Computed values

| compound | space group | case | experiment | theory | remark | result |
|---|---|---|---|---|---|---|
| O4Y3 | No. 12 | - | - | r²SCAN | - | V/N 15 Å³ per atom |
| VN (vanadium nitride) | No. 189 | - | VN (B1 rock-salt, Fm-3m): density = 6.04 g/cm³ (directly measured, not X-ray); VN (NaCl type, Fm-3m): cohesive energy = 6.395 eV per atom | r²SCAN | - | crystallographic density Dx 5.87 g/cm³; signed distance to the hull of all other phases (positive above) 163 meV/atom; cohesive energy 5.92 eV per atom; DOS at the Fermi level 0.27 per eV per atom |
| Na2PbTc | No. 187 | - | - | r²SCAN | - | signed distance to the hull of all other phases (positive above) 70 meV/atom; cohesive energy 2.92 eV per atom; DOS at the Fermi level 0.54 per eV per atom |
| ordered Sc0.2In0.8N | No. 36 | - | - | r²SCAN | - | signed distance to the hull of all other phases (positive above) 63 meV/atom |
| Mn6PdTa(001) surface | No. 38 | - | - | r²SCAN | - | γ_surf 1.7 J/m2 |
| HfLa2O4 | No. 55 | - | - | a learned potential, on a structure that the potential relaxed and DFT didn't | - | volume of the MLFF-optimized structure without DFT optimization 14.76 Å³ per atom; E_f (MLIP energy and geometry, not DFT-relaxed) -3.423 eV per atom; machine-learned force field energy above the hull of competing phases (MLFF-optimised geometry, not optimised by DFT) 136 meV/atom |
| CHf2O2 | No. 31 | - | - | r2SCAN+rVV10 | - | net spin moment 0.0 μB/atom |
| Na2LaSe | P4/nmm | - | - | GGA-PBEsol | - | crystallographic density Dx 3.29 g/cm³; signed distance to the hull of all other phases (positive above) 106 meV/atom; DOS at the Fermi level 0.60 per eV per atom |
| GeSSi | No. 2 | - | - | r2SCAN+rVV10 | - | theoretical minimum vertical gap between the valence and conduction bands 0.84 eV |
| HfWO4 | P-1 | - | - | r²SCAN | - | V/N 12 Å³ per atom |
| Cd3Pr2Sb4 | No. 36 | - | - | r2SCAN+rVV10 | - | V/N 27 Å³ per atom |
| ClLiLuN3O9(100) surface | No. 1 | - | - | r²SCAN | - | γ_surf 0.1 J/m2 |
| InNb2Sn | No. 25 | - | - | r²SCAN | - | net spin moment 0.0 μB/atom |
| Ni3O5Sn | No. 143 | - | - | r2SCAN+U+rVV10 | - | V/N 10 Å³ per atom |
| CFe2MnTi3 | No. 227 | - | - | r²SCAN | - | net spin moment 0.6 μB/atom |
| ordered K0.5Li0.5O | No. 59 | - | - | HSE | - | theoretical E_gap 4.2 eV |
| Mn2Zn3Sb4 | P21 | - | - | r2SCAN+rVV10 | - | formation energy -0.1 eV per atom |
| NbAs (niobium arsenide) | No. 109 | (114) facet | - | r²SCAN | - | γ_surf 2.0 J/m2 |
| Bi3GaSe6 | No. 11 | - | - | r2SCAN+rVV10 | - | net spin moment 0.0 μB/atom |
| MgZrSnO4 | P21/c | - | - | r2SCAN+rVV10 | - | formation energy -2.8 eV per atom |
| Se5Zr3 | No. 166 | - | - | r2SCAN+rVV10 | - | formation energy -1.5 eV per atom |
| As2CoMn2Ni | No. 160 | - | - | r²SCAN | - | net spin moment 1.2 μB/atom |
| BeMoN2(10-14) surface | No. 160 | - | - | r²SCAN | may be polar | γ_surf 2.7 J/m2 |
| Ca3ScAlSb4 | C2/m | - | - | r²SCAN | - | V/N 29 Å³ per atom |
| Cr2ScZn | No. 99 | - | - | r²SCAN | - | V/N 16 Å³ per atom |
| AuCdPtY(331) surface | No. 216 | - | - | r2SCAN+rVV10 | - | γ_surf 1.3 J/m2 |
| AuHfO5Ti | No. 14 | - | - | r2SCAN+U | - | V/N 13 Å³ per atom |
| NiO6W2 | No. 71 | - | - | r2SCAN+U | - | largest site-resolved magnetic moment 1.60 Bohr magnetons; spontaneous magnetization 0.00 T; spin polarization ratio at the Fermi energy (absolute value) 100 %; E(lowest non-FM order) − E(FM) -69 meV per magnetic atom |
| CoO4Sr2Zn | No. 26 | - | - | HSE | - | net spin moment 0.0 μB/atom |
| BeCMg | No. 129 | - | - | r²SCAN | - | bulk elastic modulus 145 GPa |
| Al4As2Se3 | No. 62 | - | - | r2SCAN+rVV10 | - | net spin moment 0.0 μB/atom |
| Al2Ca2H2O8Si | No. 121 | - | - | r²SCAN | - | V/N 11 Å³ per atom |